First-principles data

Compound  Symmetry  Case  Method  Remark  Result
Sb6S2Se2Te5  C2/m  As_Se center, x_As = 25%  HSE06+D3(BJ)  -  theoretical widest gap near the Fermi level 0.345 eV; theoretical gap between filled and empty levels 0.000 eV
LaAuCu2  -  (11-20) film, about 9 Å thick (on the ordered crystal's own axes)  r2SCAN meta-GGA  -  work function 3.67 eV
W5S7Se3  Cm  two-dimensional structure, 1L  r2SCAN+D3(BJ)  doubtful  electron affinity 3.75 eV
Nb2WMo2S10  Cm  two-dimensional structure, 1L  r2SCAN+D3(BJ)-ATM  -  cleavage energy 0.36 J/m²
InAlPSb  P222_1  As_Sb center, x_As = 25%  GW (G₀W₀@r2SCAN)  doubtful: differences from other cells or methods may come from unequal k-meshes, smearings or other settings  theoretical widest gap near the Fermi level 0.898 eV; theoretical gap between filled and empty levels 0.898 eV
Ag2Cu  Fmmm  -  r2SCAN meta-GGA  -  volume 15.4 Å³ per atom
scheelite HfGeO4  -  Mg_Hf center, substituted fraction x = 1/4  GAM  -  net spin moment of the cell 1.999 μB; largest spin moment on one atom 0.207 μB
Rb2NaZrOF5  I4mm  -  DFT (PBEsol)  -  theoretical smallest direct gap 5.256 eV
Zr2Ta3Ge4  P2_1/c  (010) facet, 13.9-Å-thick slab  BEEF-vdW  -  density of states within about 0.2 eV of the Fermi level 0.486 states/eV per atom
UNI  P4/nmm  two-dimensional structure, 2-layer  rVV10  doubtful  work function 4.47 eV
Sb4Te3  C2/m  P_Te center (site 2 of 3), substituted fraction x = 1/18  HSE06+D3(BJ)  doubtful: it includes the strain energy of another functional's geometry  substitution energy 0.74 eV
HfNiCuIn  P-3m1  neutral Hf_Cu center, 32-atom supercell, referenced to the pure elements  MACE-MPA-0 (machine-learned potential)  -  formation energy 2.01 eV
PbSn3Te2Se2  Cmmm  -  PET-OMAD-S (machine-learned potential)  -  elastic Debye temperature 190.4 K
HfPdSi  P-62m  (10-10) facet, 7.6-Å-thick slab  rev-vdW-DF2  -  work function 4.23 eV
CaMgLa4Se2S4  Pm  -  MS-PBEl  -  formation energy -1.95 eV per atom
Mg2Cd2S3Se  Cm  (010) facet, 6.2-Å-thick slab  DFT-LDA  -  ionization potential 6.10 eV
AgAuGa2Se4  I-4  Si substituting for Ga (site 1 of 2), 1 in 10  PET-OMat-S (machine-learned potential)  -  substitution energy 1.03 eV
Nb4Co3Ni3Al2  Pm  -  r2SCAN+rVV10  -  density of states within about 0.4 eV of the Fermi level 1.105 states/eV per atom
ZrTiSi  P4/nmm  -  BEEF-vdW  -  volume 17.6 Å³ per atom
MnFe2Ni3  C2/m  (100) facet, 14.9-Å-thick slab  r2SCAN+rVV10  -  work function 4.17 eV
Ca2Ag  I4/mmm  -  DFT (PBEsol)  -  density of states within about 0.4 eV of the Fermi level 0.835 states/eV per atom
Pd2Bi  P-62m  Ni_Pd center (13-fold site), substituted fraction x = 1/18  DFT (PBEsol)  -  substitution energy 0.97 eV
PdPtCuAl  Fmmm  -  PET-OMAD-S (machine-learned potential)  -  transverse speed of sound in a polycrystal 2.399 km/s; elastic Debye temperature 336.5 K
Ti2TaMo3  -  (110) film, about 9 Å thick, with Zr for the outermost Ti  DFT (PBEsol)  -  density of states within about 0.2 eV of the Fermi level 1.043 states/eV per atom